First-principles data

| Formula | Space group | Case | Functional | Result |
|---|---|---|---|---|
| Li2IrOsO6 | R-3 | - | DFT (PBE) | lattice constant a 5.126 Å; lattice constant c 13.25 Å; density 8.130 g/cm³; mean distance to the nearest neighbour 1.922 Å; shortest distance from Os to its first shell of neighbours 1.936 Å; longest distance from Os to its first shell of neighbours 1.936 Å |
| PtNiSi2 | Pmn21 | +3% (010) biaxial strain | DFT (PBEsol) | lattice constant a 3.602 Å; lattice constant b 5.197 Å; lattice constant c 5.932 Å; density 9.270 g/cm³; mean distance to the nearest neighbour 2.374 Å; shortest distance from Si to its first shell of neighbours 2.353 Å |
| Cr3Mn5O12 | R-3 | - | PBE+U | lattice constant a 10.51 Å; lattice constant c 6.449 Å |
| ordered MoSe0.75Te1.25 | Pm | +1% (001) biaxial strain | PBE+D3(BJ) | lattice constant a 6.283 Å; lattice constant b 3.408 Å; lattice constant c 12.98 Å; density 7.566 g/cm³; mean distance to the nearest neighbour 2.626 Å; shortest distance from Te to its first shell of neighbours 2.692 Å |